DFT results

BaMoO4 (P21/c) | Boltzmann equation in r2SCAN+U | off-diagonal share of the phonon thermal conductivity at room temperature (Hubbard-corrected r2SCAN): 38 % | ratio of κ$_{ph}$ along the most conductive direction to that along the least conductive (300 K, Boltzmann equation, r²SCAN+U): 1.71 | lowest directional κ$_L$ at room temperature (r2SCAN+U, phonon BTE): 0.77 W m⁻¹ K⁻¹ | mode-averaged phonon linewidth normalized by frequency at room temperature in r2SCAN with a Hubbard U correction: 5.2 % | κ$_l$,avg (300 K, phonon BTE, r2SCAN+U): 1.00 W m⁻¹ K⁻¹